DFT results

Sr4Pd5Zn3 [P-6m2, no. 187], carbon in an interstitial position; DFT-r2SCAN; net spin moment change of the simulation cell after inserting one carbon atom: 0.00 Bohr magnetons
Co7NiSi16 [Fm-3m, no. 225], carbon in an interstitial position; DFT-r2SCAN; net spin moment change of the simulation cell after inserting one carbon atom: 0.00 Bohr magnetons
MoPd12 [Im-3], interstitial C; DFT-r2SCAN; net spin moment change of the simulation cell after inserting one carbon atom: 0.00 Bohr magnetons
YZr3N4 [Pm-3m, no. 221], carbon in an interstitial position; DFT-r2SCAN; net spin moment change of the simulation cell after inserting one carbon atom: 0.00 Bohr magnetons
SrNb8O14 [Pbam, no. 55], carbon in an interstitial position; DFT-r2SCAN; net spin moment change of the simulation cell after inserting one carbon atom: 0.00 Bohr magnetons
hexagonal GdInO3, carbon in an interstitial position; DFT-r2SCAN; net spin moment change of the simulation cell after inserting one carbon atom: 0.00 Bohr magnetons
YZrN2 [R-3m, no. 166], carbon in an interstitial position; DFT-r2SCAN; net spin moment change of the simulation cell after inserting one carbon atom: 0.00 Bohr magnetons
pseudowollastonite-type SrSiO3, carbon in an interstitial position; DFT-r2SCAN; net spin moment change of the simulation cell after inserting one carbon atom: 0.00 Bohr magnetons
ordered Hf0.8Ti0.2N [R-3m, no. 166], carbon in an interstitial position; DFT-r2SCAN; net spin moment change of the simulation cell after inserting one carbon atom: 0.00 Bohr magnetons